La4NiN (Cmc21) by r²SCAN → volume 26.9 Å³ per atom
Cs3LaAsO3(AsO4) (P3m1) by r²SCAN → volume 21.0 Å³ per atom